- HfRuP (P-62m): PBEsol (remark: not checked against measurements; the lattice has imaginary phonons at 295 K in one or more functionals) product ρλ of resistivity and mean free path (constant mean free path, along a) 33.2 ×10⁻¹⁶ Ω m², product ρλ of resistivity and mean free path (constant mean free path, along c) 7.51 ×10⁻¹⁶ Ω m², product ρλ of resistivity and mean free path (constant mean free path, averaged over directions) 15.5 ×10⁻¹⁶ Ω m²
- LiPt7 (Fm-3m): PBEsol (remark: not checked against measurements) product ρλ of resistivity and mean free path (constant mean free path) 5.21 ×10⁻¹⁶ Ω m²
- antiperovskite Y3TlC (Pm-3m), r2SCAN structure: LAK (remark: its Fermi surface is small, so slight doping could change this greatly) product ρλ of resistivity and mean free path (constant mean free path) 307 ×10⁻¹⁶ Ω m²
- B7WY3 (Cmcm), r2SCAN-relaxed structure, a < c < b: LAK product ρλ of resistivity and mean free path (constant mean free path, along a) 54.3 ×10⁻¹⁶ Ω m², product ρλ of resistivity and mean free path (constant mean free path, along b) 88.1 ×10⁻¹⁶ Ω m², product ρλ of resistivity and mean free path (constant mean free path, along c) 85.5 ×10⁻¹⁶ Ω m², product ρλ of resistivity and mean free path (constant mean free path, from the conductivity's mean over directions) 72.4 ×10⁻¹⁶ Ω m²
- BaCuP (P63/mmc), cell and coordinates from the r²SCAN meta-GGA: r²SCAN with spin–orbit coupling product ρλ of resistivity and mean free path (constant mean free path, along a) 88.3 ×10⁻¹⁶ Ω m², product ρλ of resistivity and mean free path (constant mean free path, along c) 179 ×10⁻¹⁶ Ω m², product ρλ of resistivity and mean free path (constant mean free path, from the conductivity's mean over directions) 106 ×10⁻¹⁶ Ω m²
- rock-salt HNi, cell and coordinates from the r²SCAN meta-GGA: PBEsol product ρλ of resistivity and mean free path (constant mean free path) 6.93 ×10⁻¹⁶ Ω m²
- IrSnZr (P-62m), cell and coordinates from the r²SCAN meta-GGA: PBEsol product ρλ of resistivity and mean free path (constant mean free path, along a) 359 ×10⁻¹⁶ Ω m², product ρλ of resistivity and mean free path (constant mean free path, along c) 14.3 ×10⁻¹⁶ Ω m², product ρλ of resistivity and mean free path (constant mean free path, from the conductivity's mean over directions) 39.8 ×10⁻¹⁶ Ω m²
- ThCr2Si2-type Pd2Sb2Sr (I4/mmm), cell and coordinates from the r²SCAN meta-GGA: PBEsol product ρλ of resistivity and mean free path (constant mean free path, along a) 18.7 ×10⁻¹⁶ Ω m², product ρλ of resistivity and mean free path (constant mean free path, along c) 11.5 ×10⁻¹⁶ Ω m², product ρλ of resistivity and mean free path (constant mean free path, from the conductivity's mean over directions) 15.5 ×10⁻¹⁶ Ω m²